Simulation summary

formula  symmetry  system  functional  remark  result
TiMoS2Te2  P-6m2  neutral S vacancy (V(S)), periodic cell with 24 atoms  r2SCAN+D3(BJ)  -  mean outward relaxation of the nearest neighbours around the defect 0.297 Å; max. displacement of host atoms 1.399 Å
(1 0 1) V5Mo4Rh surface  P4/mmm  11.9 Å thick film  r2SCAN  -  surface energy per unit area 3.13 J/m²
Ba2AuAg3Sn4  P-4m2  -  PBEsol  doubtful: it relaxed to a cell whose proportions differ from the given one's by over 8%  N(E) within ~0.4 eV of EF 0.477 states/eV per atom
ScAlTa2O8  P2/m  neutral O vacancy (V(O)) (next to 1 Al and 2 Ta), periodic cell with 24 atoms  evGW0@r2SCAN  -  calculated widest band gap in the vicinity of the Fermi level 2.051 eV; calculated highest occupied to lowest unoccupied eigenvalue gap 1.745 eV
Bi2Te3SeCl8  P1  -  HSE06+D3  -  mixing energy relative to BiTe2Cl4 and BiSe2Cl4 in the P-1 structure -7.049 meV per atom
Zr3Ti3SiAs2  P-62m  -  r2SCAN+SOC  -  N(E) within ~0.2 eV of EF 0.364 states/eV per atom
AlGa3NPAs2  Cm  -  PBEsol  -  calculated bandgap 0.34 eV
CsSrBi  P4/nmm  K atom occupying a Sr lattice site (K(Sr)), 1 out of 8  r2SCAN  doubtful  net spin magnetization integrated over the cell 1 μ_B
CaMg5Sn6  -  (010)-cut slab, ~14 Å slab cut parallel to the {110} planes of the tetragonal parent structure  HSE06  doubtful  N(E) within ~0.2 eV of EF 0.380 states/eV per atom
AuInSb  F-43m  Bi substituting for Sb, 1 in 8  PBEsol  -  N(E) within ~0.4 eV of EF 0.522 states/eV per atom
(1 1 0) Hf2MoPtSi2 surface  Pmc21  10.1 Å thick film  r2SCAN+SOC  -  N(E) within ~0.2 eV of EF 0.615 states/eV per atom
Hf2Zr6AsP7  P4/mmm  two widely spaced dopants  HSE06  -  N(E) within ~0.4 eV of EF 0.368 states/eV per atom
(1 0 0) PtNi8 surface  I4/mmm  11.2 Å thick film  HSEsol  doubtful: the cells may be in different spin or electronic states, so their differences needn't come from the stated change  net magnetization 0.85 μB per atom
CdSnGeO4  Pmc21  Si substituting for Ge, 1 in 4  r2SCAN  -  calculated widest band gap in the vicinity of the Fermi level 1.073 eV; calculated highest occupied to lowest unoccupied eigenvalue gap 1.073 eV
MgZr5In6  P-1  neutral Zr vacancy (V(Zr)) (next to 8 In, 1 Mg and 3 Zr), 24-atom cell, μi = μi(pure element)  PBEsol  -  formation energy 1.32 eV
In3Se4  -  nanosheet  PBEsol  -  work function 5.09 eV
(0 1 0) V2Se3 surface  Cm  15.5 Å thick film  PBEsol  -  net magnetization 0.13 μB per atom
BaSrTa2N2O4  Cm  -  r2SCAN  -  E_f -2.68 eV per atom
(3 1 1) Cu3Au-type TaIr3 surface  -  3.5 Å thick film  HSE06  -  work function 4.62 eV
CaSnO3  -  (110)-cut slab, roughly 12 angstroms thick, using the ordered phase's crystallographic axes  HISS  -  calculated bandgap 3.90 eV
NaAuPbTe2  P-1  Sr substituting for Pb, 1 in 6  HSE06  -  calculated widest band gap in the vicinity of the Fermi level 1.764 eV; calculated highest occupied to lowest unoccupied eigenvalue gap 1.764 eV
Pd3Bi2S2  I213  neutral Pd vacancy, 28-atom cell  r2SCAN+rVV10  -  N(E) within ~0.4 eV of EF 0.289 states/eV per atom
TaMnFeSn  F-43m  neutral Fe-on-Sn antisite (Fe(Sn)), 32-atom cell, μi = μi(pure element)  r2SCAN  doubtful: the cells may differ in a second way, such as a distortion that only some of them made, so their differences needn't come from the stated change  formation energy -0.34 eV
SrHf3N4  P63/mmc  As atom occupying a N lattice site (As(N)) (6-fold site), 1 out of 24  MS0  doubtful: it includes the strain energy of another functional's geometry  substitution energy E_sub 4.20 eV